Computed values

Task: estimate the LAK on r2SCAN geometries result for a Ga atom (bonded to 4 O; 2.40 Å from the defect) at interstitial H (charge +1; as a hydroxyl; nearest metals Zn at 2.3 Å, Ga at 2.4 Å, In at 2.5 Å, In at 2.8 Å and Zn at 3.0 Å) in a-InGaZnO4 obtained at a quenching rate of 3 K ps⁻¹ (remark: such values missed their lab check; a learned potential made the glass; includes a lasting rearrangement of the glass).
Answer: ⁷¹Ga C_Q -20.7 MHz

Q: What does DFT (r2SCAN) give for YNiAl [#189] (r2SCAN structure)?
A: The Fermi velocity averaged over the Fermi surface is 4.05 ×10⁵ m/s.